With r2SCAN-D4//ωB97X-D3(BJ), we obtain for dissociative ionization of gaseous Ta(CF<sub>3</sub>)Cl<sub>4</sub> into Ta(CF<sub>3</sub>)Cl<sub>3</sub> + Cl⁺ + 2 e⁻ by electron impact (remark: not checked against measurements) a thermochemical threshold E<sub>th</sub>(0 K) of 16.92 eV.
With PBE0-D3(BJ)//ωB97X-D3(BJ), we obtain for the gas-phase dissociative electron attachment e⁻ + TeH(NHMe) → Te(NHMe)⁻ + H (remark: not checked against measurements) a thermochemical threshold E<sub>th</sub>(0 K) of 0.97 eV.
Calculations on the gas-phase dissociative ionization e⁻ + Si(NMe2)3 → Si(NMe2)2 + NMe2⁺ + 2 e⁻ with r2SCAN-D4//ωB97X-D3(BJ) (remark: not checked against measurements; a ground state's spin is unsure; the ion is taken intact, though it has a lower isomer) yield a thermochemical threshold E<sub>th</sub>(0 K) of 10.64 eV.
Calculations on the gas-phase ion-pair formation e⁻ + SiMe3(O2CH) → SiMe3⁺ + O2CH⁻ + e⁻ with r2SCAN-D4//ωB97X-D3(BJ) (remark: not checked against measurements) yield a thermochemical threshold E<sub>th</sub>(0 K) of 8.03 eV.
With CCSD(T)//ωB97X-D3(BJ), we obtain for the gas-phase dissociative ionization e⁻ + ReMe4 → ReMe3⁺ + CH3 + 2 e⁻ (remark: not checked against measurements) a thermochemical threshold E<sub>th</sub>(0 K) of 9.20 eV.
With PBE0-D3(BJ)//ωB97X-D3(BJ), we obtain for the gas-phase dissociative electron attachment e⁻ + HfI(NMe2)2 → HfI(NMe2)⁻ + NMe2 (remark: not checked against measurements) a thermochemical threshold E<sub>th</sub>(0 K) of 3.21 eV.
With B2GP-PLYP-D3(BJ)//ωB97X-D3(BJ), we obtain for the gas-phase dissociative ionization e⁻ + InEt(hmds) → In(hmds)⁺ + C2H5 + 2 e⁻ (hmds: bis(trimethylsilyl)amido) (remark: not checked against measurements) a thermochemical threshold E<sub>th</sub>(0 K) of 8.07 eV.
Calculations on the gas-phase dissociative electron attachment e⁻ + Me2S2 → CH3SSCH2⁻ + H (parent molecule: dimethyl disulfide) with CCSD(T)//ωB97X-D3(BJ) (remark: not checked against measurements) yield a thermochemical threshold E<sub>th</sub>(0 K) of 2.44 eV.